1. NaNb3O8 in #72: r²SCAN mean on site force constant (Na) 37 N/m, mean on site force constant (Nb) 479 N/m, mean on site force constant (O) 235 N/m
2. MnAl2O4 in Imma: r²SCAN+U mean on site force constant (Mn) 213 N/m, mean on site force constant (Al) 313 N/m, mean on site force constant (O) 243 N/m
3. Sr2Zn2O2SeS in #156: r²SCAN mean on site force constant (Sr) 118 N/m, mean on site force constant (Zn) 127 N/m, mean on site force constant (O) 157 N/m, mean on site force constant (Se) 110 N/m, mean on site force constant (S) 98 N/m
4. SrBi2Te4 in #166: r²SCAN+rVV10 mean on site force constant (Sr) 68 N/m, mean on site force constant (Bi) 72 N/m, mean on site force constant (Te) 67 N/m
5. 2H-WTe2: r²SCAN+rVV10 mean on site force constant (W) 288 N/m, mean on site force constant (Te) 176 N/m
6. Y2(CN2)3 in #12: r²SCAN mean on site force constant (Y) 195 N/m, mean on site force constant (C) 891 N/m, mean on site force constant (N) 510 N/m
7. Ca2RhZrO6 in #14: r²SCAN mean on site force constant (Ca) 106 N/m, mean on site force constant (Rh) 545 N/m, mean on site force constant (Zr) 300 N/m, mean on site force constant (O) 175 N/m
8. Cd2FeGeO4 in #1: r²SCAN+U mean on site force constant (Cd) 86 N/m, mean on site force constant (Fe) 124 N/m, mean on site force constant (Ge) 521 N/m, mean on site force constant (O) 190 N/m
9. Nb4NiSi in P4/mcc: r²SCAN mean on site force constant (Nb) 168 N/m, mean on site force constant (Ni) 190 N/m, mean on site force constant (Si) 215 N/m
10. Cu3(SeO3)2Br2 in C2/m: r²SCAN+rVV10 mean on site force constant (Cu) 197 N/m, mean on site force constant (Se) 462 N/m, mean on site force constant (Br) 58 N/m, mean on site force constant (O) 245 N/m
11. Hf2TiPt4Sb4 in I-42m: r²SCAN mean on site force constant (Hf) 215 N/m, mean on site force constant (Ti) 171 N/m, mean on site force constant (Pt) 184 N/m, mean on site force constant (Sb) 168 N/m
12. MgHfRh2 in #225: r²SCAN mean on site force constant (Mg) 122 N/m, mean on site force constant (Hf) 186 N/m, mean on site force constant (Rh) 156 N/m
13. Y(SeO3)F in P21/m: r²SCAN mean on site force constant (Y) 244 N/m, mean on site force constant (Se) 565 N/m, mean on site force constant (O) 237 N/m, mean on site force constant (F) 89 N/m
14. ZnInGaSeS3 in #1: r²SCAN mean on site force constant (Zn) 102 N/m, mean on site force constant (In) 157 N/m, mean on site force constant (Ga) 180 N/m, mean on site force constant (Se) 136 N/m, mean on site force constant (S) 142 N/m
15. InAsO4 in #62: r²SCAN mean on site force constant (In) 260 N/m, mean on site force constant (As) 779 N/m, mean on site force constant (O) 273 N/m
16. Ca2La3Sb3O14 in #166: r²SCAN mean on site force constant (Ca) 146 N/m, mean on site force constant (La) 198 N/m, mean on site force constant (Sb) 549 N/m, mean on site force constant (O) 193 N/m
17. CuCoAlO4 in #91: r²SCAN+U mean on site force constant (Cu) 307 N/m, mean on site force constant (Co) 212 N/m, mean on site force constant (Al) 300 N/m, mean on site force constant (O) 235 N/m
18. SiO2 in #217: r²SCAN mean on site force constant (Si) 803 N/m, mean on site force constant (O) 424 N/m
19. Mn2TiSe4 in Cm: r²SCAN mean on site force constant (Mn) 68 N/m, mean on site force constant (Ti) 100 N/m, mean on site force constant (Se) 100 N/m
20. Y2CoPdO6 in P21/c: r²SCAN+U mean on site force constant (Y) 203 N/m, mean on site force constant (Co) 202 N/m, mean on site force constant (Pd) 574 N/m, mean on site force constant (O) 184 N/m
21. MgMnGe in #129: r²SCAN mean on site force constant (Mg) 58 N/m, mean on site force constant (Mn) 121 N/m, mean on site force constant (Ge) 120 N/m
22. SrIrO4 in Pbcm: r²SCAN mean on site force constant (Sr) 103 N/m, mean on site force constant (Ir) 661 N/m, mean on site force constant (O) 205 N/m
23. Ba3MgIrO6 in #167: r²SCAN mean on site force constant (Ba) 108 N/m, mean on site force constant (Mg) 118 N/m, mean on site force constant (Ir) 583 N/m, mean on site force constant (O) 146 N/m
24. MgZrTeO6 in #163: r²SCAN mean on site force constant (Mg) 85 N/m, mean on site force constant (Zr) 357 N/m, mean on site force constant (Te) 756 N/m, mean on site force constant (O) 228 N/m